Calculated properties

With HSE06 hybrid DFT, we obtain for the aluminium antimonide (001) surface (P4_2/mnm) (10.9 Å film) a computed band gap of 1.24 eV. In the lab, bulk AlSb (phase not stated) shows a band gap of 1.6 eV (indirect, approximate absorption edge, optical absorption).